1. TaCl5 adsorbed on bare hexagonal La2O3(0001), coverage 0.83 per nm², intact: r2SCAN+rVV10 closest bonding distance of adsorbate Cl to surface La 3.18 Å, closest bonding distance of adsorbate Ta to surface O 1.88 Å, largest change in Ta-Cl bond length on adsorption 0.182 Å